{"compound": "Rb2HOCl", "space_group": "P2_1/m, no. 11", "system": "(010) facet, 6.6 Å slab", "method": "DFT (LDA)", "calculated min. direct gap [eV]": 3.034}